Computed values

Crystal  Space group  Functional  Result
rhombohedral FeMnBiSrO6  R3  PBEsol+U, on the structure from r2SCAN+U  ion-clamped dielectric constant 9.52
double perovskite LuBa2SbO6  -  r2SCAN0  ion-clamped dielectric constant 3.67; min. optical phonon freq. (Γ point) 80 cm-1; wavenumber of the highest vibrational mode at the Brillouin zone center with TO–LO splitting 799 cm-1
CuBS2  I-42d  hybrid DFT (HSE06)  ion-clamped dielectric constant 6.82; min. optical phonon freq. (Γ point) 98 cm-1; wavenumber of the highest vibrational mode at the Brillouin zone center with TO–LO splitting 721 cm-1
Ga3AlO6  R-3  DFT (r2SCAN)  ion-clamped dielectric constant 3.75; min. optical phonon freq. (Γ point) 144 cm-1; wavenumber of the highest vibrational mode at the Brillouin zone center with TO–LO splitting 759 cm-1; average frequency of the IR-active modes 331 cm-1
KAgO  I4/mmm  DFT (r2SCAN)  ion-clamped dielectric constant 3.65; min. optical phonon freq. (Γ point) 47 cm-1; wavenumber of the highest vibrational mode at the Brillouin zone center with TO–LO splitting 547 cm-1
rhombohedral Al2Sr3O6  R-3  PBE0  ion-clamped dielectric constant 2.90; min. optical phonon freq. (Γ point) -82 cm-1; wavenumber of the highest vibrational mode at the Brillouin zone center with TO–LO splitting 937 cm-1
monoclinic W2NdKO8  C2/m  hybrid DFT (HSE06)  ion-clamped dielectric constant 3.64; min. optical phonon freq. (Γ point) 61 cm-1; wavenumber of the highest vibrational mode at the Brillouin zone center with TO–LO splitting 976 cm-1
orthorhombic TiNaCsO3  Cmcm  hybrid DFT (HSE06)  ion-clamped dielectric constant 3.22; min. optical phonon freq. (Γ point) 40 cm-1; wavenumber of the highest vibrational mode at the Brillouin zone center with TO–LO splitting 865 cm-1
cubic Cd3MgS4  P-43m  DFT (r2SCAN)  ion-clamped dielectric constant 4.94
orthorhombic Sc2SrO4  Cmcm  PBE0  ion-clamped dielectric constant 3.91; min. optical phonon freq. (Γ point) 96 cm-1; wavenumber of the highest vibrational mode at the Brillouin zone center with TO–LO splitting 710 cm-1
cubic Si3As4  P-43m  r2SCANh  ion-clamped dielectric constant 12.28; min. optical phonon freq. (Γ point) 106 cm-1; wavenumber of the highest vibrational mode at the Brillouin zone center with TO–LO splitting 444 cm-1
cubic TaTl3Se4  I-43m  HSEsol  ion-clamped dielectric constant 7.32; min. optical phonon freq. (Γ point) 29 cm-1; wavenumber of the highest vibrational mode at the Brillouin zone center with TO–LO splitting 291 cm-1
NiCaSi2O6 clinopyroxene  -  HSE06, on the structure from r2SCAN+U  ion-clamped dielectric constant 3.03
triclinic Nb2LiO5  P-1  PBEsol+U  ion-clamped dielectric constant 5.69; min. optical phonon freq. (Γ point) 95 cm-1; wavenumber of the highest vibrational mode at the Brillouin zone center with TO–LO splitting 825 cm-1
triclinic Mo2ScZn3O8  P-1  HSE06, on the structure from r2SCAN+U  ion-clamped dielectric constant 4.80
monoclinic VBa2O4  P21/c  HSE06, on the structure from r2SCAN+U  ion-clamped dielectric constant 3.70
cubic CaNaP  F-43m  r2SCAN0  ion-clamped dielectric constant 4.96; min. optical phonon freq. (Γ point) 204 cm-1; wavenumber of the highest vibrational mode at the Brillouin zone center with TO–LO splitting 319 cm-1
monoclinic Rb2TeS4  P21/c  r2SCANh  ion-clamped dielectric constant 3.95; min. optical phonon freq. (Γ point) 28 cm-1; wavenumber of the highest vibrational mode at the Brillouin zone center with TO–LO splitting 516 cm-1
monoclinic Zn3PBr2Cl  Pm  HSEsol  ion-clamped dielectric constant 4.23; min. optical phonon freq. (Γ point) 48 cm-1; wavenumber of the highest vibrational mode at the Brillouin zone center with TO–LO splitting 424 cm-1
monoclinic Cd2Si2As3P  C2  DFT (r2SCAN)  ion-clamped dielectric constant 10.89; min. optical phonon freq. (Γ point) 55 cm-1; wavenumber of the highest vibrational mode at the Brillouin zone center with TO–LO splitting 467 cm-1; maximum eigenvalue of the total (electronic + ionic) static dielectric tensor 13.6
Ti3SnO8  Cmmm  r2SCANh  ion-clamped dielectric constant 5.61; min. optical phonon freq. (Γ point) -41 cm-1; wavenumber of the highest vibrational mode at the Brillouin zone center with TO–LO splitting 823 cm-1
triclinic Fe8Co3ZnO16  P1  HSE06, on the structure from r2SCAN+U  ion-clamped dielectric constant 5.28
warwickite-type MgScO4B  -  DFT (r2SCAN)  ion-clamped dielectric constant 3.28; min. optical phonon freq. (Γ point) 102 cm-1; wavenumber of the highest vibrational mode at the Brillouin zone center with TO–LO splitting 1428 cm-1
monoclinic SnLi2O3  C2/c  r2SCANh  ion-clamped dielectric constant 3.30; min. optical phonon freq. (Γ point) 64 cm-1; wavenumber of the highest vibrational mode at the Brillouin zone center with TO–LO splitting 699 cm-1